When Se substituting for Sb (next to 3 Ca, 1 Hf and 2 Zr) in Ca2HfZrSb4 in P2/m (1 in 16) is calculated with HSE06, the electronic density of states near the Fermi level (within about 0.4 eV) is 0.190 states/eV per atom.
When Mg2Hf2Zr in No. 139 is calculated with HSE06, the electronic density of states near the Fermi level (within about 0.4 eV) is 0.582 states/eV per atom.
We ran r2SCAN on Si substituting for Ga (next to 6 Co and 2 Fe) in FeCo5Ga6 in C2/m (1 in 12) and found that its electronic density of states near the Fermi level (within about 0.4 eV) is 0.472 states/eV per atom.
We ran HSE06 on Be_Cu in auricupride (AuCu3) (1/24 substitution) (remark: doubtful) and found that its electronic density of states near the Fermi level (within about 0.4 eV) is 0.239 states/eV per atom.
We ran LDA on W_Ta in TaPdCu4 in No. 216 (1/4 substitution) (remark: doubtful: the average over energy may be far from the value at the Fermi level itself, and can even change the other way) and found that its electronic density of states near the Fermi level (within about 0.4 eV) is 0.489 states/eV per atom.
We ran TASK on Ni substituting for Co in CeCo3B2 in P6/mmm (1 in 18) and found that its electronic density of states near the Fermi level (within about 0.4 eV) is 0.625 states/eV per atom.
When Ti7NbN8 in No. 166 is calculated with LDA, the electronic density of states near the Fermi level (within about 0.4 eV) is 0.422 states/eV per atom.
When Cd_Al in YGa4Al in No. 51 (1/4 substitution) is calculated with LDA, the electronic density of states near the Fermi level (within about 0.4 eV) is 0.372 states/eV per atom.